Computed values

| Compound | Case | Theory | H-I distance (bond that the reaction forms) [Å] | H-I Mayer bond order (bond that the reaction forms) |
|---|---|---|---|---|
| reactant adduct in the vapor-phase protolysis step NbI$_5$ + H$_2$O$_2$ → Nb(OOH)I$_4$ + HI | singlet | ωB97X-D3(BJ) | 2.55 | 0.09 |